Computed values

Task: estimate the PBEsol result for a neutral arsenic vacancy defect (Vac_{As}) in ordered AlP0.8As0.2 in I-4 (40 atoms per supercell).
Answer: total magnetic moment per cell 1 Bohr magnetons and maximum site-projected spin moment 0.043 Bohr magnetons

Task: estimate the r2SCAN result for Hg substituting for Ga in Ga2MoO6 in P42/mnm (1 in 8) (remark: doubtful).
Answer: total magnetic moment per cell 0.499 Bohr magnetons and maximum site-projected spin moment 0.068 Bohr magnetons

Q: What does PBE give for a neutral potassium vacancy defect (Vac_{K}) in K2As2SnS6 in P-3 (33 atoms per supercell)?
A: The total magnetic moment per cell is 0.989 Bohr magnetons and the maximum site-projected spin moment is 0.043 Bohr magnetons.

Task: estimate the r2SCAN result for As substituting for S (next to 4 Cd) in Cd2ZnS3 in P3m1 (1 in 12) (remark: doubtful: the moment doesn't fit the electron count, so bands are partly filled on this k-mesh).
Answer: total magnetic moment per cell 0.775 Bohr magnetons and maximum site-projected spin moment 0.232 Bohr magnetons

Q: What does PBEsol give for a neutral potassium vacancy defect (Vac_{K}) in NbTaK2O6 in P4/mmm (40 atoms per supercell) (remark: doubtful: the moment doesn't fit the electron count, so bands are partly filled on this k-mesh)?
A: The total magnetic moment per cell is 0.634 Bohr magnetons and the maximum site-projected spin moment is 0.030 Bohr magnetons.

Task: estimate the PBEsol result for a neutral scandium vacancy defect (Vac_{Sc}) in Sc2LaS4I in P4/mmm (32 atoms per supercell) (remark: doubtful).
Answer: total magnetic moment per cell 0.000 Bohr magnetons and maximum site-projected spin moment 0.000 Bohr magnetons

Q: What does PBEsol give for V substituting for Ti (4-fold site) in ZrTiO4 in Cm (16.7% V)?
A: The total magnetic moment per cell is 1 Bohr magnetons.

Q: What does PBEsol give for zirconium-site copper (Cu_{Zr}) in ordered Hf0.5Zr0.5O2 in P2_1 (substitution level 1/4)?
A: The total magnetic moment per cell is 1 Bohr magnetons and the maximum site-projected spin moment is 0.355 Bohr magnetons.

Task: estimate the PBE+D3(BJ) result for a neutral Se vacancy (site 6 of 6) in Hf2SSe3 in P3m1 (36-atom cell) (remark: doubtful).
Answer: total magnetic moment per cell 0.108 Bohr magnetons and maximum site-projected spin moment 0.018 Bohr magnetons

Task: estimate the r2SCAN result for chlorine-site selenium (Se_{Cl}) in CsO3Cl in P2_1/m (Se doping level: 25%).
Answer: total magnetic moment per cell 1 Bohr magnetons and maximum site-projected spin moment 0.211 Bohr magnetons

Task: estimate the PBE result for ruthenium-site iridium (Ir_{Ru}) in RuLaBa2O6 in R-3 (Ir doping level: 25%) (remark: doubtful).
Answer: total magnetic moment per cell 11 Bohr magnetons

Q: What does HSE06+D3(BJ) give for germanium-site aluminum (Al_{Ge}) in ordered Sn0.5Ge0.5O2 in Pmn2_1 (substitution level 1/4) (remark: doubtful)?
A: The total magnetic moment per cell is 0.500 Bohr magnetons and the maximum site-projected spin moment is 0.195 Bohr magnetons.